DFT results

With r2SCAN meta-GGA, we obtain for KPdBrF2 [Cmcm] an energy of formation of -1.76 eV/atom.
With r2SCAN+rVV10, we obtain for La4InSb2 [I-42d] an energy of formation of -1.07 eV/atom.
Calculations on BaCaCoN2 [C2/m] with r2SCAN meta-GGA yield an energy of formation of -0.66 eV/atom.
With r2SCAN meta-GGA, we obtain for LaMgAg2 [Amm2] an energy of formation of -0.15 eV/atom.
Calculations on Sc3Ag4Ga2 [C2/m] with r2SCAN meta-GGA yield an energy of formation of -0.35 eV/atom.
Calculations on ordered Hf0.25Zr0.75As [P3m1] with r2SCAN meta-GGA yield an energy of formation of -1.29 eV/atom.
With r2SCAN+U, we obtain for Sr3Co3O8 [Cm] an energy of formation of -2.00 eV/atom.
With r2SCAN meta-GGA, we obtain for Ta3W2Rh [P4/mmm] an energy of formation of -0.24 eV/atom.
Calculations on La2NiBi [Pnma] with r2SCAN+rVV10 yield an energy of formation of -0.79 eV/atom.
Calculations on GeVTe3 [P-1] with r2SCAN+rVV10 yield an energy of formation of -0.31 eV/atom.
With r2SCAN meta-GGA, we obtain for Mg2Fe3Sb [R-3m] an energy of formation of 0.07 eV/atom.
Calculations on La2GeSe [P4/mmm] with r2SCAN+rVV10 yield an energy of formation of -1.69 eV/atom.
With r2SCAN meta-GGA, we obtain for CaScCu2Si2 [P-3m1] an energy of formation of -0.57 eV/atom.
Calculations on BiAsSe3 [P21/m] with r2SCAN+rVV10 yield an energy of formation of -0.15 eV/atom.
With r2SCAN+rVV10, we obtain for PbCdInCl5 [C2/c] an energy of formation of -1.24 eV/atom.
With r2SCAN meta-GGA, we obtain for CeSnOS2 [P4/nmm] an energy of formation of -1.97 eV/atom.